We ran PBEsol ΔSCF on r²SCAN+rVV10 geometries on a surface Ga atom (bonded to 3 N, and to N of the adsorbate; level with the adsorbate-free surface's top heavy atom; Ga-N 1.86 to 1.96 Å, Ga-adsorbate N 2.01 Å) beside intact adsorbed Sn(NMe2)4 on clean (10-10) surface of GaN (θ = 1.01 nm⁻²) (remark: its lab check passed, but had no case like this) and found that its binding energy offset of the gallium 2p3/2 photoemission peak from the substrate's own peak is -0.04 eV.